Calculated properties

We ran harmonic transition-state theory on r2SCAN+rVV10//rev-vdW-DF2 on the surface step CH2CHC(O)CHCCC* + O* → CH2CC(O)CHCCC* + OH* on the (211) face of iridium (remark: the same calculation in rev-vdW-DF2 missed its lab check on barriers; the barrier may be far too high, as the path may not begin at the reactant's lowest pose) and found that its log10 k_fwd (s⁻¹ per site, unit coverages) at 200 °C is -10.4, its log10 k_fwd (s⁻¹ per site, unit coverages) at 300 °C is -6.1, its log10 k_fwd (s⁻¹ per site, unit coverages) at 400 °C is -3.1 and its base-10 logarithm of the per-site reverse rate constant in s⁻¹ at 300 °C and unit coverages is -3.2. We ran PBE0-D3(BJ) on the gas-phase reaction GeMe3(NHEt) → GeHMe3 + HN=CHMe (remark: not checked against measurements) and found that its 298 K reaction enthalpy is 105.1 kJ mol⁻¹ and its ΔrS(298 K, 1 bar) is 154 J/(mol K). When an O atom (bonded to 1 In, 1 Ga and 2 Zn; 2.94 Å from the defect) at an O vacancy holding one H (charge +1; as H on metal; the missing O was bonded to 1 Ga and 2 Zn; nearest metals Zn at 1.8 Å, Zn at 2.6 Å, Ga at 3.5 Å, Zn at 3.6 Å and Zn at 3.6 Å) in amorphous InGaZnO4 is calculated with HSE06 on r2SCAN geometries (remark: such values missed their lab check; a learned potential made the glass; includes a lasting rearrangement of the glass), the C_Q (e²qQ/h) of ¹⁷O is -2.17 MHz. When gaseous PH2(tBu) (name: (tert-butyl)phosphine) is calculated with CCSD(T)//ωB97X-D3(BJ), the VIE is 9.30 eV. When an isolated pair of neutral Be and Kr atoms (lowest electronic state found) is calculated with scalar-relativistic r2SCAN, the excitation energy from the lowest to the next electron configuration found at 0.1 Å is 0.54 eV, the excitation energy from the lowest to the next electron configuration found at 0.125 Å is 0.70 eV, the excitation energy from the lowest to the next electron configuration found at 0.15 Å is 0.61 eV, the excitation energy from the lowest to the next electron configuration found at 0.2 Å is 0.24 eV, the excitation energy from the lowest to the next electron configuration found at 0.25 Å is 0.02 eV and the excitation energy from the lowest to the next electron configuration found at 0.3 Å is 0.04 eV. When the gas-phase ion-pair formation e⁻ + ZrF4(SMe2) → ZrF3(SMe2)⁺ + F⁻ + e⁻ is calculated with ωB97M-V//ωB97X-D3(BJ) (remark: not checked against measurements), the thermochemical threshold Eth(0 K) is 9.24 eV. When AlN with 25% cation-site Sc doping in the layered-hexagonal (h-BN-type) phase, layers held planar (clamped to the wurtzite phase's (0001) plane at -2% biaxial strain, one quasi-random Al36Sc12N48 cell) is calculated with HSE06 on r2SCAN+rVV10 geometries (remark: not checked against measurements), the total energy difference with respect to the wurtzite-phase film is 434.1 meV per formula unit. We ran HSE06 ΔSCF on r2SCAN+rVV10 geometries on a Cl atom (bonded to Ta) of intact adsorbed TaCl5 on amorphous Al2O3 with 7.2 OH groups/nm² (coverage 0.90 per nm²) (remark: not checked against measurements; one small patch, and a learned potential made the glass; the surface is metastable, as it has a lower form; a bond of the surface opens) and found that its Cl 2p3/2 CLS (ref. Cl bonded to Ta in TaCl5 gas, heavy-neighbour distance 2.27 Å) is -3.53 eV. We ran ωB97M-V/SMD//B3LYP-D4 with no outer waters on the aqueous conversion of [CoBr(H2O)5]⁺ (octahedral, quartet) to [CoBr(H2O)4]⁺ (trigonal bipyramidal, quartet) (balanced by liquid water) (remark: not checked against measurements) and found that its standard Gibbs free energy change at 25 °C is 11.7 kJ mol⁻¹. We ran r2SCAN+rVV10 on rescaled rev-vdW-DF2 geometries on one N atom filling a single Mo vacancy 5.0 Å beneath the Si-terminated (112) facet of tetragonal-phase MoSi2 (N relaxes off the site) (remark: the same calculation in rev-vdW-DF2 missed its lab check on pure metals) and found that its substitution energy of N for Mo (N referenced to gas-phase NH3 minus 3/2 H2, Mo to solid Mo) is 5.31 eV. When wurtzite GaN with In on 4.17% of the cation sites (stress-free, one quasi-random Ga46In2N48 cell) is calculated with HSE06 on r2SCAN+rVV10 geometries (remark: this method missed its lab check), the calculated VBM–CBM gap (counting any defect levels) is 3.1 eV. We ran r2SCAN on HSE06 geometries on a carbon substitutional on silicon adjacent to a copper interstitial in α-quartz silica (P3221) (charge 0, spin 1/2, about C2 symmetry, nucleus: Si with 4 O at 1.59 to 1.67 Å, 3.76 Å from the atom with the most spin, mean of 2 alike) and found that its integrated spin magnetization in the atom's Voronoi volume is 0.001 electrons. When the reaction N-AlEt2* + N2H4 → N-AlEt(NHNH2)* + C2H6 (co-reactant's ligand exchange; following N-H* + AlEt3 → N-AlEt2* + C2H6; the grafted Al is bonded to one N and one NH2 of the surface) on AlN (10-10) surface, NH2:Al = 1:1 and H:N = 1:1 in the top layer, NH2 on Al and H on N (0.93 nm² cell) is calculated with RPBE//r2SCAN+rVV10 (remark: not checked against measurements), the reactant adsorption energy (negative if bound) is 0.01 eV, the reaction energy with both reactants and products at infinite separation is -1.35 eV, the E_rxn at the most stable site found (separated products vs. separated reactants) is -1.24 eV, the energy change from separated reactants to products still adsorbed on the surface is -1.25 eV and the energy required to desorb the gaseous product is -0.10 eV. When CH4(ads) → CH3(ads) + H(ads) on ε-TaN(10-11) (N termination) is calculated with harmonic transition-state theory on r2SCAN+rVV10//rev-vdW-DF2 (remark: the same calculation in rev-vdW-DF2 missed its lab check on barriers), the log10(kf/s⁻¹) at 200 °C is 10.2, the log10(kf/s⁻¹) at 300 °C is 10.5, the log10(kf/s⁻¹) at 400 °C is 10.8, the base-10 logarithm of the per-site reverse rate constant in s⁻¹ at 300 °C and unit coverages is 2.5 and the log10 of the reaction probability per gas-surface collision at 300 °C is -0.1. We ran ωB97M-V//ωB97X-D3(BJ) on gaseous YOBr (name: bromooxoyttrium) (remark: not checked against measurements) and found that its VIE is 9.29 eV, its AIE is 8.84 eV, its EA_v is 1.22 eV, its EA (adiabatic) is 1.32 eV and its VDE of the anion is 1.37 eV. When single Cs atom on freestanding pristine monolayer GaS (where it lands, in a periodic sheet of 64 atoms) is calculated with HSE06+rVV10 on r2SCAN+rVV10 geometries (remark: the spin state depends on the k-mesh), the HOMO energy relative to the vacuum level on the atom's side is -2.30 eV and the E_LUMO − E_vac (atom side) is -2.05 eV.